Computed values

first transition state in the aqueous cleavage of the Zr-O bond of Zr(OH)3-OSi(OH)3 (a cluster model of a silicate of Zr) by F⁻, 3 further explicit waters, etchant at 1 mol/L, a path on which the metal first binds the new group; at this point: Zr-F forms and Zr-O breaks
functional: B3LYP-D4/C-PCM
Zr-O distance (bond to the leaving group): 2.055 Å
magnitude of the imaginary frequency: 51 cm-1
Zr-F distance (forming bond): 2.768 Å
angle between the forming bond and the bond to the leaving group: 75 degrees